| Crystal | Space group | Functional | Result |
|---|---|---|---|
| Rb2BaNpSe4 | P2/m | r2SCAN+rVV10 | mean atoms-in-molecules (AIM) charge on Rb 0.79 e; mean atoms-in-molecules (AIM) charge on Ba 1.41 e; mean atoms-in-molecules (AIM) charge on Np 1.94 e; mean atoms-in-molecules (AIM) charge on Se -1.23 e |
| Zr6MnSi2 | P-62m | r2SCAN meta-GGA | mean atoms-in-molecules (AIM) charge on Zr 0.99 e; mean atoms-in-molecules (AIM) charge on Mn -1.95 e; mean atoms-in-molecules (AIM) charge on Si -2.01 e |